Simulation summary

vdW-DF2 run on CO adsorbed on bare Pd(111), coverage 0.95 per nm², intact (remark: the same calculation in r2SCAN+rVV10 missed its lab check) finished: adsorption energy (negative if bound) = -1.38 eV
HSE06-D3//r2SCAN+rVV10 run on HF adsorbed on hydroxylated bixbyite Y2O3(111) with 3.1 × 10¹⁴ bridging OH per cm², undissociated, 0.52 molecules/nm² (remark: not checked against measurements; at best metastable, as a reacted form is lower in r2SCAN+rVV10; a bond of the surface opens) finished: adsorption energy (negative if bound) = -0.57 eV
rev-vdW-DF2 run on F adatom on Ir(111) already carrying 2.9 I atoms/nm², A = 1.03 nm² (remark: this method missed its lab check on clean surfaces) finished: adsorption energy (negative if bound) = -3.89 eV, change in adsorption energy from the clean surface (positive if weaker) = -0.25 eV
RPBE-D3//r2SCAN+rVV10 run on TaF5 on clean Si(100)-p(2×2) with buckled dimers, undissociated, 0.85 molecules/nm² (remark: the same calculation in r2SCAN+rVV10 missed its lab check; partly dissociated, with a bond stretched by over 18%; counts from the monomer, though the vapour can be largely dimers) finished: adsorption energy (negative if bound) = -1.29 eV
r2SCAN+rVV10 run on HfF4 on the bare RuO2(110) surface, undissociated, 0.85 molecules/nm² (remark: this method missed its lab check; the slab's magnetism is unchecked; the slab's magnetism is probably much exaggerated) finished: adsorption energy (negative if bound) = -2.86 eV
rev-vdW-DF2//r2SCAN+rVV10 run on pyrrole adsorbed on hydroxylated monoclinic ZrO2(-111), with 4.5 bridging OH per nm², undissociated, 0.75 molecules/nm² (remark: not checked against measurements) finished: adsorption energy (negative if bound) = -0.87 eV
rev-vdW-DF2//r2SCAN+rVV10 run on NO adsorbed on hydroxylated rutile SnO2(110), with 4.7 terminal OH and 4.7 bridging OH per nm², coverage 0.78 per nm², intact (remark: not checked against measurements; the gap nearly closes, so it's sensitive to the cell and method; depends on the slab's thickness) finished: adsorption energy (negative if bound) = -0.28 eV
HSE06-D3//r2SCAN+rVV10 run on BCl2 on the (101) face of low-cristobalite SiO2 bearing 4.9 single silanol groups per nm², undissociated, 0.61 molecules/nm² (remark: the same calculation in r2SCAN+rVV10 missed its lab check; at best metastable, as a reacted form is lower in r2SCAN+rVV10) finished: adsorption energy (negative if bound) = -0.85 eV